Within PET-OMat-S (machine-learned potential), rhombohedral perovskite LaCuO3 (-2.4% strain applied along the [0001] axis) is found to have a total energy per atom referenced to zero strain of 4.180 meV per atom and a uniaxial stress σ (positive in tension) of -4.773 GPa.